DFT results

compound	symmetry	theory	result
Fe7Sb10O18Cl8	P-1, No. 2	r²SCAN+U+rVV10	bulk elastic modulus 35 GPa
Pb8Cd(BO3)6	R-3, No. 148	r2SCAN	V/N 15.4 Å3/atom